DFT results

Al3C3Hf4Nb2 (#15), neutral C_i, simulation box of 24 atoms by optB88-vdW => near-Fermi-level density of states (DOS, window half-width ≈ 0.4 eV) 0.376 states/eV per atom
In7Te10 (#155), Pb_Te (site 4 of 5), 1 out of 20 by r2SCAN => average bond length at the dopant site (3 nearest neighbors) 2.986 angstrom, ΔV/V (per-atom volumes) -1.431 %
MgRh2Zn2 (100) surface (#127), t_film = 3.4 Å by r2SCAN => workfunction 4.3 eV
HfO4Sn (001) surface (#13), t_film = 10.5 Å by PBEsol => γ_surf 1.6 J/m^2
lanthanum orthotantalate (#15) by PBEsol => K_0 144 GPa
AlLu3N (#221) by PBEsol => reflectance R at λ = 589 nm 58.04 %, index of refraction at 589 nm 4.513, index of refraction at 193 nm 1.433, extinction coefficient at 193 nm 1.657
AuBrCa2O2 (11-20) surface (#166), t_film = 5.7 Å by WC (remark: doubtful: it includes the strain energy of another functional's geometry) => γ_surf 0.9 J/m^2
La2O2Sb (101) surface (#139), t_film = 11.5 Å by PBEsol (remark: doubtful: the cells may differ in a second way, such as a distortion that only some of them made, so their differences needn't come from the stated change) => workfunction 2.0 eV
Ga4N3As (Cm), (010) surface, 5.0 Å film by PBEsol => γ_surf 0.9 J/m^2
InPd2Y2 (100) surface (#127), t_film = 7.7 Å by optB86b-vdW => workfunction 3.4 eV
Cs2F5OSb (100) surface (#107), t_film = 12.6 Å by HSE06 => conduction band minimum below the vacuum level 2.1 eV
α-nickel(II) molybdate, Nb_Mo (site 1 of 2), 1 out of 4 by r2SCAN => substitution energy -0.9 eV